Calculations on LaYMo₂O₈ (lanthanum yttrium molybdenum oxide) [I4̄] with r2SCAN+U yield an effective mass of electrons in the (001) plane of 6.3 m₀ and an electron effective mass along [001] of 9.3 m₀.

Calculations on PuOBr₂ [Immm] with r2SCAN+rVV10 yield an electron effective mass along a of 1.3 m₀ and an electron m* (∥ b) of 12 m₀.